Formula; Symmetry; Case; Theory; Result; experimental value
Zn₂Cd₂S₃Te; R3m; (0001) plane strained biaxially by -3%, remaining dimensions unchanged; Stillinger-Weber (force field); lowest optical phonon frequency at Γ (imaginary shown as negative) 50.96 cm^-1; -
SnGa₂ZnAs₄; I-42m; -; r2SCAN0; calculated lowest direct bandgap 1.765 eV; -
Al₂InN₃; P-3m1; at a pressure of 12 GPa; DFT-PBEsol; calculated lowest direct bandgap 3.370 eV; -
AlB₃N₄; P-43m; uniaxially strained by -3% along [111]; PET-OMAD-S (machine-learned potential); "elastic strain energy 13.47 meV atom⁻¹; uniaxial stress σ (positive in tension) -20.54 GPa"; -
HfZr₂S₂Se₄; P3m1; -; DFT-HSE06; calculated lowest direct bandgap 1.672 eV; -
PtNi3Ge2; P4mm; -; DFT-HSE06; N(E) within ~0.2 eV of EF 0.155 states/eV per atom; -
cubic Fe₃O₄; -; uniaxially strained by +3% along [001]; DFT-r2SCAN; "mass density 5.060 g/cm^3; mean nearest-neighbour (NN) spacing 1.964 Å; min. Fe–1NN distance 1.929 Å; maximum first-shell Fe–neighbour separation r_max 2.093 Å; average transverse strain -1.107 %"; unstrained Fe3O4 (cubic, Fd-3m): density = 5.17 g/cm³ (298 K)
Co₄AuSc; F-43m; -; DFT-r2SCAN; lowest optical phonon frequency at Γ (imaginary shown as negative) 103.6 cm^-1; -